Within PBEsol on HSE06 geometries, the Li-S pair (Li_Ga–S_N) in α-gallium nitride (charge 0, spin 1/2, about Cs symmetry, nucleus: Li with 3 N at 1.91 to 2.23 Å and 1 S at 2.25 Å, part of the defect, 2.23 Å from the atom with the most spin) is found to have a ⁷Li isotropic hyperfine coupling constant of -4.61 MHz, a lithium-7 axial hyperfine parameter (A∥ − a_iso)/2 of 2.15 MHz, a ⁷Li quadrupolar coupling constant CQ of 0.36 MHz and a site spin magnetisation (Voronoi-cell integration) of 0.020 electrons.

The band of the antisymmetric Si-C stretch of CH3 bonded to Si (mixed with the rock of CH3 bonded to Si; one mode per cell) at the reacting site after the step O-H* + SiMe3(NMe2) → O-SiMe3* + HNMe2 on α-cristobalite SiO2(101) with 2.4 OSiMe3 and 2.4 OH per nm² (1.6 nm² cell) was studied in PBEsol (remark: one of several forms of this termination; the product may have lower forms), where its d_avg of the bonds involved in the stretching mode equals 1.869 Å.

Within r2SCAN+rVV10, a single In adatom on bare rutile TiO2(110) (adsorption only, no surface reaction) (remark: this method missed its lab check; depends on the slab's thickness) is found to have a binding energy relative to the free atom (positive = bound) of 2.72 eV.

Er substituting for As (Er_As) in monoclinic As2Se3 (arsenic triselenide) [C2/m] (Wyckoff position 4i, 6-fold coordinated by Se at 2.68 Å on average, Δμi = 0 for all elements (elemental references)) was studied in r2SCAN+rVV10 with HSE06 band edges (remark: the guest's 4f shell is frozen; not checked against measurements), where its midgap formation energy equals -4.72 eV and its energetically most favorable charge state, Fermi level halfway between VBM and CBM equals 0.00 e.